Formula  Space group  System  Theory  Remark  Result
t-LaNbO4  -  v_Nb  r2SCAN with HSE06 band edges  -  unpaired electrons (charge -3) 0.00; unpaired electrons (charge -5) 0.00
K2TiO3  Cmcm  Cr_Ti  r2SCAN with HSE06 band edges  -  unpaired electrons (charge +2) 0.00; unpaired electrons (charge +1) 1; unpaired electrons (charge 0) 2; unpaired electrons (charge -1) 3
Mg2Cd2TeSe3  C2  Li on Mg's site  r2SCAN+rVV10 with HSE06 band edges  further charges may be stable  unpaired electrons (charge 0) 1; unpaired electrons (charge -1) 0.00
Ca2GeO4  Pnma  interstitial Ge  r2SCAN with HSE06 band edges  further charges may be stable  unpaired electrons (charge +4) 0.00; unpaired electrons (charge +2) 0.00; unpaired electrons (charge +1) 1; unpaired electrons (charge 0) 0.00
Ca3HfZr2N6  C2/m  Mn_Hf  r2SCAN with HSE06 band edges  further charges may be stable  unpaired electrons (charge 0) 3
P4ON6  Pnnm  N_i  r2SCAN with HSE06 band edges  -  unpaired electrons (charge +1) 0.00; unpaired electrons (charge 0) 1; unpaired electrons (charge -1) 0.00; unpaired electrons (charge -3) 0.00
AgGaTe2  I-42d  Mn on Ga's site  r2SCAN+rVV10 with HSE06 band edges  further charges may be stable  unpaired electrons (charge 0) 4; unpaired electrons (charge -1) 5
Ca2Sb2S5  P21/c  Sb_i  r2SCAN+rVV10 with HSE06 band edges  further charges may be stable  unpaired electrons (charge +3) 0.00; unpaired electrons (charge +2) 1; unpaired electrons (charge +1) 0.00; unpaired electrons (charge 0) 1; unpaired electrons (charge -1) 0.00